compound  space group  case  method  remark  result  measured
tetraphosphorus tetrasulfide  No. 14  (041) slab  r2SCAN+rVV10  -  surface energy per unit area 0.16 J/m2  -
Cu₂CaSiSe₂S₂  No. 5  -  r²SCAN  -  theoretical density 4.08 g cm⁻³; formation energy with respect to competing phases 57 meV atom⁻¹; cohesive energy 4.09 eV atom⁻¹  -
Lu2NiIn2Sn4  Cmmm  (130) surface, no spin  r²SCAN  -  surface energy per unit area 0.88 J/m2  -
Co₁₅SnC₁₆O₄₈  No. 148  element: Co  PBEsol+U+V (U and V by linear response)  -  maximum local magnetic moment (PBEsol+U+V) 2.66 Bohr magnetons  -
Sn₇Mg₁₆Ge₈SiP₃₂  No. 82  (211) slab  r²SCAN  may be polar  surface energy per unit area 0.90 J/m2  -
ZnBF₅  No. 15  -  r2SCAN+rVV10  -  volume 11.5 Å³/atom  -
WTl₆O₁₂  No. 148  -  r2SCAN+rVV10  -  bulk modulus B 146 GPa  -
PuCdO₄  No. 65  -  r²SCAN  -  largest local moment 1.94 Bohr magnetons; net magnetization 0.00 T; energy gain of the FM state over the most stable alternative spin configuration -2 meV per magnetic atom  -
In₂ZnPt₂  No. 164  -  r²SCAN  -  bulk modulus B 134 GPa  -
NbGeAs  No. 129  -  r²SCAN  -  ΔEf -0.51 eV atom⁻¹  -
scheelite strontium tungstate  -  -  r2SCAN+U, of the electrons alone, at long wavelengths  -  birefringence Δn 0.008; optical refractive index 1.829  refractive index = 1.8618 (at 589 nm, in the basal plane)
stannite InZn₂CuS₄  No. 121  Co atom occupying an In lattice site (Co_In)  r2SCAN, against HSE06's band edges  -  acceptor ionization energy ΔEA from the valence band edge 0.74 eV; deepest defect level measured from the nearest band edge 0.74 eV; defect emission peak energy 1.18 eV; classical carrier capture barrier ΔEb 2.69 eV  -
EuMg2As2  P-3m1  (20-21) surface  r²SCAN  -  surface energy per unit area 0.79 J/m2  -
NiBe  Pm-3m  -  r²SCAN  -  ΔEf -0.46 eV atom⁻¹  -
ordered GeTe₀.₂₅Se₀.₇₅  No. 156  -  r2SCAN+rVV10  -  shear modulus 21 GPa; Young's modulus 52 GPa  -
Al₄BaO₇  No. 62  -  r²SCAN  -  static dielectric constant 13.2  -